DFT results

[LDA] In2AlN3 [P-3m1, trigonal], (11-20) facet, 7.9 Å film: E_vac − EF = 4.75 eV
[PBEsol] NbWAl6 [C2/m, monoclinic], (010) facet, 5.8 Å film: E_vac − EF = 4.43 eV